First-principles data

With SCAN, we obtain for Hf2ZrSiO8 (I-4, No. 82) a computed VBM–CBM gap of 4.75 eV.
Calculations on neutral antisite chromium on the tantalum sublattice (Cr(Ta)) in CrTaO4 (Cmmm, No. 65) (biaxially strained by -3% in the (001) plane (tetragonal {001}), cell of 24 atoms) with PBE yield a net magnetic moment of the simulation cell (spin only) of 13 Bohr magnetons and a largest on-site spin moment of 2.553 Bohr magnetons.
Calculations on the (10-11) surface of corundum-type Ti2O3 (R-3c) (8.3 Å film) with PBEsol yield a mean nearest-neighbor separation of 1.903 Å, a slab thickness d between the centres of the outermost atoms of 7.723 Å and a min. internuclear distance of 1.822 Å.
Calculations on IrPtSi2 (Pmc21, No. 26) with rev-vdW-DF2 yield a computed VBM–CBM gap of 0.00 eV.
With PBE, we obtain for the (110) surface of 3C-SiC (F-43m) (4.6 Å film, hydrogen-capped) a computed VBM–CBM gap of 2.77 eV. As measured, bulk SiC (3C, F-43m) has a band gap of 2.4 eV (300 K).
Calculations on MnAu4 (I4/m) with r2SCAN yield a computed VBM–CBM gap of 0.00 eV.
With PBE, we obtain for the (100) surface of TiSiO4 (Pmn21) (5.6 Å film) (remark: doubtful: a label or description may not fit the structure that was computed) an EA of 4.77 eV.
Calculations on a neutral Mo interstitial in Ba2MnMoO6 (I4/mmm) (30-atom cell) with PBE (remark: doubtful: the moment doesn't fit the electron count, so bands are partly filled on this k-mesh) yield a computed energy of the lowest unoccupied state relative to the highest occupied state of 0.000 eV.
With PBEsol, we obtain for TaNbC2 (C2/m, No. 12) (remark: without LO-TO splitting) a top zone-centre optical mode of 682 cm^-1.
Calculations on In2PSb (P3m1, No. 156) with r2SCAN yield a ΔHf of -0.24 eV atom⁻¹.
With PBEsol, we obtain for In3Ga3SbAs5 (Cm, No. 8) an incompressibility of 58 GPa.
Calculations on strontium replacing calcium (Sr(Ca)) in CaSnPb2 (P4/mmm, No. 123) (25% Sr doping) with LDA yield an average DOS within approximately ±0.4 eV of the Fermi level of 0.385 states/eV per atom.
Calculations on the (11-20) surface plane of Ge2SiC (P3m1, No. 156) (slab thickness = 3.5 Å) with r2SCAN (remark: doubtful: it includes the strain energy of another functional's geometry) yield a surface formation energy of 0.42 J m-2.
With PBEsol, we obtain for the (11-20) surface plane of gamma-MoC (P-6m2, No. 187) (slab thickness = 4.4 Å) (remark: doubtful: it includes the strain energy of another functional's geometry) a surface formation energy of 3.83 J m-2.
Calculations on nitrogen replacing oxygen (N(O)) in LiNbO2 (Cmcm, No. 63) (biaxial ε∥ = -1% on (11-20), 25% N) with r2SCAN (remark: doubtful) yield a net magnetic moment of the simulation cell (spin only) of 0.378 Bohr magnetons and a largest on-site spin moment of 0.206 Bohr magnetons.
Calculations on the (100) surface plane of monoclinic WP2 (slab thickness = 11.1 Å) with PBEsol yield an average DOS within approximately ±0.2 eV of the Fermi level of 0.429 states/eV per atom.
Calculations on Si3GeO8 (C2, No. 5) with PBEsol yield a maximum phonon frequency at Γ (simulation cell) of 1157 cm^-1 and a mixing enthalpy with respect to P43212 SiO2 and P43212 GeO2 of 6.648 meV/atom.
Calculations on the (311) surface of Rh (Fm-3m) (4.6 Å film) with BLYP yield a work function Φ of 4.64 eV. When Rh (Fm-3m) is measured, the work function is 4.72 eV (thermionic).
With PBE+D3(BJ), we obtain for SnMoSSe3 (Cm, No. 8) a lattice parameter along the a axis of 13.05 Å, a lattice parameter b of 6.765 Å, a unit cell dimension c of 6.318 Å, a mass per unit volume of 6.108 g/cm^3, a mean nearest-neighbor separation of 2.528 Å and a lattice angle β of the conventional cell of 109.5 °.
With PBE, we obtain for Lu (P63/mmc, No. 194) a lattice parameter along the a axis of 3.510 Å, a unit cell dimension c of 5.465 Å, a mass per unit volume of 9.963 g/cm^3, a mean nearest-neighbor separation of 3.402 Å and a min. internuclear distance of 3.402 Å. Experimentally, it has a = 3.505, c = 5.549 Å (hcp, 297 K) and a density of 9.84 g/cm³ (hcp).
With PBEsol, we obtain for Cd3SSeTe (Cm) a min. internuclear distance of 2.529 Å.
With MACE-MPA-0 (machine-learned potential), we obtain for the (001) surface plane of WMo2Si6 (C222, No. 21) (slab thickness = 19.7 Å) a surface formation energy of 2.03 J m-2.
With r2SCAN, we obtain for neutral antisite niobium on the titanium sublattice (Nb(Ti)) in TiNbC2 (R-3m, No. 166) (relative to the pure elements, supercell of 28 atoms) a formation enthalpy of 0.73 eV.
With PBE, we obtain for the (110) surface plane of MnCoPtNi (Pmm2, No. 25) (slab thickness = 4.3 Å) a work function Φ of 4.79 eV.